Calculated properties

CeRuAsN in P4/nmm | r2SCAN meta-GGA | net spin moment: 0.0 μB per atom
Sc2Si in Pnma, orthorhombic | r2SCAN meta-GGA | volumetric mass density: 3.19 g/cm3 | energy above the lowest-energy combination of other phases: 58 meV per atom | cohesive energy of the solid: 4.90 eV/atom | DOS at E_F: 0.45 per eV per atom
Mo4W4V in Fmmm, orthorhombic | r2SCAN meta-GGA (remark: 48% if the elements aren't told apart) | percentage of total facet area from the dominant form in the equilibrium morphology: 30 %
BaZnC2N4(010) slab in Pbca, orthorhombic | r2SCAN+rVV10 | surface energy σ: 0.7 J/m^2
La3In5O12 in Ia-3d | r2SCAN (on a learned potential's structures, which DFT didn't relax again where its forces were small, with any size correction from that potential's own relaxations) | interstitial Cu migration barrier along the lowest-energy path: 0.771 eV
Dy2CaTe4 in C2/m, monoclinic | r2SCAN meta-GGA | ΔE_f: -1.8 eV/atom
HgCdTe2 in P-4m2, (001) surface | r2SCAN+rVV10 | surface energy σ: 0.2 J/m^2
Ga6Fe6Sc in Immm, orthorhombic | r2SCAN meta-GGA | computed bandgap: 0.0 eV